First-principles data

optB88-vdW gives ordered Ta₀.₇₅Nb₀.₂₅Cr₂ [P3m1, No. 156] (remark: doubtful: it includes the strain energy of another functional's geometry) an energy of mixing from TaCr2 and NbCr2 in the P63/mmc structure of -0.136 meV/atom.